{"compound": "K2ZnP2O7", "space_group": "P42/mnm", "method": "HSE06 hybrid DFT", "computed electronic band gap [eV]": 6.26}
{"compound": "Ca2LaFe2GaO8", "space_group": "Pm", "method": "HSE06 hybrid DFT", "computed electronic band gap [eV]": 3.47}
{"compound": "PdCrBr6", "space_group": "C2/m", "method": "HSE06 hybrid DFT", "computed electronic band gap [eV]": 1.33}
{"compound": "CuTcF7", "space_group": "C2/c", "method": "r2SCAN meta-GGA", "computed electronic band gap [eV]": 0.55}
{"compound": "Rb2SrCaAs2", "space_group": "P-4m2", "method": "HSE06 hybrid DFT", "computed electronic band gap [eV]": 1.78}
{"compound": "Cs2PoBr4Cl2", "space_group": "I4/mmm", "method": "HSE06 hybrid DFT", "computed electronic band gap [eV]": 3.30}
{"compound": "Li5Ca7Sn11", "space_group": "Cmcm", "method": "HSE06 hybrid DFT", "computed electronic band gap [eV]": 0.00}
{"compound": "Co(N2H5)2(SO4)2", "space_group": "P-1", "method": "HSE06 hybrid DFT", "computed electronic band gap [eV]": 5.02}
{"compound": "MgMo6S8", "space_group": "R-3", "method": "r2SCAN meta-GGA", "computed electronic band gap [eV]": 0.00, "observed": "band gap = 0 eV (Chevrel, a metal, no gap)"}
{"compound": "Fe(SO4)2", "space_group": "C2/m", "method": "HSE06 hybrid DFT", "computed electronic band gap [eV]": 1.71}
{"compound": "C7H11Cl3O", "space_group": "P-1", "method": "HSE06 hybrid DFT", "computed electronic band gap [eV]": 4.99}
{"compound": "YNi4Ag", "space_group": "F-43m", "method": "r2SCAN meta-GGA", "computed electronic band gap [eV]": 0.00}
{"compound": "V7S8", "space_group": "C2", "method": "HSE06 hybrid DFT", "computed electronic band gap [eV]": 0.83}
{"compound": "BaCaAu2Ge2", "space_group": "P-3m1", "method": "r2SCAN meta-GGA", "computed electronic band gap [eV]": 0.00}
{"compound": "Sb2AsP", "space_group": "Pm", "method": "HSE06 hybrid DFT", "computed electronic band gap [eV]": 0.00}
{"compound": "Ba3AlAs3", "space_group": "Pnma", "method": "HSE06 hybrid DFT", "computed electronic band gap [eV]": 1.00}